Computed values

r2SCAN+rVV10 run on β-Si3N4(0001) covered with NH2 (6.0 nm⁻²) and NH (6.0 nm⁻²), band of the wag of NH2 bonded to two Si (one mode per cell) at the reacting site after the step N-MoCl4* + NH3 → N-MoCl3(NH2)* + HCl (earlier: MoCl5 binds at N-H and loses Cl as HCl; one surface proton had also moved), 1.5 nm² cell (remark: not checked against measurements; the product may have lower forms) finished: infrared band strength per cell for out-of-plane polarisation = 10 km/mol
PBEsol run on hydroxylated (-111) face of monoclinic-phase HfO2 with singly coordinated OH at 2.3 nm⁻² and bridging OH at 2.3 nm⁻², band of the Mo-O stretch of O bonded to three Hf and Mo (mixed with the symmetric Mo-F stretch of F bonded to Hf and Mo; one mode per cell) at the reacting site after the step O-H* + MoF6 → O-MoF5* + HF, 1.3 nm² cell (remark: not checked against measurements; other bonds also changed, which the equation doesn't show; the product may have lower forms) finished: infrared band strength per cell for out-of-plane polarisation = 120 km/mol